Computed values

When Zr3S2Te2Se2 (P1) is calculated with rev-vdW-DF2, the formation energy is -1.31 eV per atom.

When a V_Nb^× center in TaNbFe2B2 (Amm2) (cell size N_atoms = 30) is calculated with HISS, the density of states within about 0.4 eV of the Fermi level is 0.211 states/eV per atom, the spin polarisation near the Fermi level is -10.99 %, the net spin moment of the cell is 25.67 μB and the largest spin moment on one atom is 3.129 μB.

We ran HSE on Sn2F3Cl (P213) and found that its calculated widest gap near the Fermi level is 4.554 eV and its calculated gap between filled and empty levels is 4.554 eV.

When Cd substituting for Al (site 5 of 5) in CoNiCu3Al5 (P4mm) (1 in 20) is calculated with r²SCAN, the lattice constant a is 2.920 Å, the lattice constant c is 14.66 Å, the mean distance from the doped site to its 14 nearest neighbours is 2.764 Å and the change in volume per atom is 1.182 %.

We ran HSE on a Mg_Zn center (site 3 of 3) in Sc4AuZn3 (P4/mmm) (1-in-12 replacement) and found that its substitution energy is 0.81 eV.

We ran r²SCAN on Ta3Nb2CN4 (P3m1) and found that its lattice constant a is 2.966 Å and its lattice constant c is 14.38 Å.

We ran r²SCAN on the (11-20) surface of KN3 (R-3m) (10.3 Å film) and found that its electron affinity is 0.55 eV.

We ran GGA-PBEsol on a W_Zr center in Zr (Fm-3m) (1-in-27 replacement) and found that its density of states within about 0.4 eV of the Fermi level is 1.415 states/eV per atom.

We ran HSEsol on Ni5B3 (Fmmm) and found that its density of states within about 0.4 eV of the Fermi level is 0.302 states/eV per atom.

We ran GGA-PBEsol on MnFe3Ni (I4mm) and found that its density of states within about 0.2 eV of the Fermi level is 1.574 states/eV per atom, its spin polarisation near the Fermi level is -23.36 %, its elastic constant C11 is 200.2 GPa, its elastic constant C12 is 201.6 GPa, its elastic constant C13 is 193.0 GPa and its elastic constant C33 is 219.9 GPa.

We ran HISS on MgAl2GeO6 (C2/c) and found that its calculated smallest direct gap is 5.574 eV and its hole mass (harmonic mean over directions) is 1.749 m_e.

We ran HISS+SOC on the (100) surface of ZrTiZnGa (I-4m2) (film 8.3 angstroms in thickness) and found that its density of states within about 0.2 eV of the Fermi level is 0.585 states/eV per atom.